When SiCH3* on Al/Cu-terminated θ-CuAl2(101) is calculated with rev-vdW-DF2, the nearest surface Cu distance from adsorbate Si is 2.42 Å, the nearest surface Al distance from adsorbate Si is 2.57 Å, the C–H bond length in the adsorbate is 1.10 Å and the C–Si bond length in the adsorbate is 1.91 Å.